monoclinic NiNaO2
functional: DFT-PBE
calculated HOMO-LUMO gap: 0.000 eV